Calculations on Se substituting for I (next to 2 Ga, 3 K and 1 Na) in K2NaGaI4 (P2/m) (25% Se) with LDA yield a theoretical E_LUMO − E_HOMO of 0.000 eV.